DFT results

Q: What does r2SCAN+rVV10 give for SSi$_2$Te$_3$Y$_6$ [C2/m]?
A: The reflectivity (450 nm) is 30 %, the reflectivity (550 nm) is 32 %, the reflectivity (633 nm) is 37 % and the reflectivity (650 nm) is 37 %.

Task: estimate the r2SCAN meta-GGA result for AlBiCa$_2$O$_6$ [P2$_1$/c].
Answer: formation energy -2.5 eV per atom

Q: What does r2SCAN meta-GGA give for Ga$_2$MgNiPd$_4$ [P4/mmm]?
A: The mean Bader charge on magnesium atoms is 1.61 e, the mean Bader charge on nickel atoms is 0.12 e, the mean Bader charge on palladium atoms is -0.65 e and the mean Bader charge on gallium atoms is 0.44 e.

Task: estimate the r2SCAN meta-GGA result for Ba2VSe3F2 [Pnma].
Answer: bulk modulus B 41 GPa

Q: What does r2SCAN+rVV10 give for GeSiTe$_2$Y$_4$ [P2/m]?
A: The DOS(E$_F$) (with SOC) is 0.11 per eV per atom.

Task: estimate the r2SCAN+rVV10 result for Ba$_2$Pt [R$\bar{3}$m].
Answer: λ$_{dip}$ (reflectance) 430 nm and reflectivity at the bottom of the spectral dip 14 %

Q: What does r2SCAN meta-GGA give for CaBiTi(PO4)3 [R3c]?
A: The P 3p orbital occupancy per atom is 1.0, the occupied P 3p band centre relative to the VBM is -5.75 eV, the O 2p orbital occupancy per atom is 5.0 and the occupied O 2p band centre relative to the VBM is -3.55 eV.

Q: What does r2SCAN meta-GGA give for Sb$_2$ScTi$_3$ [I4mm]?
A: The interband contribution to ε$_2$ at 0.5 eV is 57, the interband contribution to ε$_2$ at 0.75 eV is 45, the interband contribution to ε$_2$ at 1 eV is 34, the interband contribution to ε$_2$ at 1.25 eV is 26, the interband contribution to ε$_2$ at 1.5 eV is 21 and the interband contribution to ε$_2$ at 2 eV is 14.

Task: estimate the r2SCAN+rVV10 result for HgGaSCl [P3m1].
Answer: calculated direct band gap 1.95 eV and calculated SOC-corrected band gap 1.18 eV

Task: estimate the r2SCAN meta-GGA result for Ag$_5$F$_6$K [C2/m].
Answer: K 3p orbital occupancy per atom 6.0, occupied K 3p band centre relative to the VBM -11.80 eV, Ag 4d orbital occupancy per atom 9.9, occupied Ag 4d band centre relative to the VBM -1.45 eV, F 2p orbital occupancy per atom 5.7 and occupied F 2p band centre relative to the VBM -3.84 eV

Task: estimate the r2SCAN+rVV10 result for Ta2PdSe2S4 [C2/m].
Answer: band center ε_3p − E$_F$ of occupied S states -3.47 eV

Q: What does r2SCAN meta-GGA give for CaRh2B2 [I4/mmm]?
A: The EFG V$_{zz}$ (B) is 1.11 ×10²¹ V/m², the EFG asymmetry (B) is 0.00, the magnitude of the B quadrupole coupling constant is 1.09 MHz and the highest nuclear quadrupole resonance frequency of boron is 0.546 MHz.

Task: estimate the r2SCAN meta-GGA result for Fe$_3$Ir$_2$ [C2/m].
Answer: size of the spin moment per iron atom with spin-orbit interaction included 3.01 μB

Q: What does r2SCAN meta-GGA give for Ag$_4$Al$_2$CaMg [R$\bar{3}$m]?
A: The real part of the relative permittivity at 633 nm is -14 and the imaginary permittivity ε″ at 633 nm is 10.

Task: estimate the r2SCAN meta-GGA result for AgCs$_3$F$_6$ [I4/mmm].
Answer: in-plane (ab) hole effective mass 23 m_e and hole eff. mass (c direction) 0.71 m_e

Task: estimate the r2SCAN meta-GGA result for Ca$_2$Cu$_{15}$Zn$_2$ [R$\bar{3}$m].
Answer: interband contribution to ε$_2$ at 0.5 eV 121, interband contribution to ε$_2$ at 0.75 eV 71, interband contribution to ε$_2$ at 1 eV 28, interband contribution to ε$_2$ at 1.25 eV 16, interband contribution to ε$_2$ at 1.5 eV 10 and interband contribution to ε$_2$ at 2 eV 8.6

Q: What does r2SCAN meta-GGA give for CoPY [I4$_1$md]?
A: The Y 4d partial density of states at the Fermi level per eV per Y atom is 0.47, the Co 3d partial density of states at the Fermi level per eV per Co atom is 1.21 and the P 3p partial density of states at the Fermi level per eV per P atom is 0.31.

Q: What does r2SCAN shifted to the HSE06 gap give for KS$_5$Ta [P2$_1$/c]?
A: The refractive index n at 589 nm for polarisation normal to (100) is 2.52, the n$_c$(589 nm) is 2.72 and the b-axis refractive index at 589 nm is 2.93.

Task: estimate the r2SCAN meta-GGA result for CrGa$_2$Pd$_9$ [P4/mmm].
Answer: magnitude of the Ga quadrupole coupling constant 0.184 MHz and highest nuclear quadrupole resonance frequency of gallium 0.092 MHz

Q: What does r2SCAN+rVV10 give for C$_{26}$H$_{36}$N$_4$O$_8$Zn [P$\bar{1}$]?
A: The modulus of elasticity in shear is 6.2 GPa, the elastic modulus is 16.3 GPa, the Poisson's coefficient ν is 0.31, the crystal density is 1.54 g/cm³, the bulk modulus is 10.7 GPa and the universal anisotropy index A^U is 6.8.

Q: What does r2SCAN meta-GGA give for Th2Rh6B [Fm-3m]?
A: The net magnetization is 0.1 μB/atom.

Q: What does r2SCAN meta-GGA give for Cd$_2$O$_6$PoRb$_2$ [C2/m]?
A: The conduction-band effective mass along b is 0.45 m_e, the electron mass in a direction 7° away from the perpendicular to the b–c plane is 0.47 m_e and the electron effective mass at 7° from the c axis is 0.64 m_e.

Q: What does r2SCAN meta-GGA give for CuIrRhTa [F$\bar{4}$3m]?
A: The interband contribution to ε$_2$ at 0.5 eV is 56, the interband contribution to ε$_2$ at 0.75 eV is 48, the interband contribution to ε$_2$ at 1 eV is 44, the interband contribution to ε$_2$ at 1.25 eV is 43, the interband contribution to ε$_2$ at 1.5 eV is 41 and the interband contribution to ε$_2$ at 2 eV is 22.

Q: What does HSE06 hybrid DFT give for H$_6$LiMnSr$_2$ [Fm$\bar{3}$m]?
A: The calculated direct band gap is 3.38 eV and the calculated SOC-corrected band gap is 3.32 eV.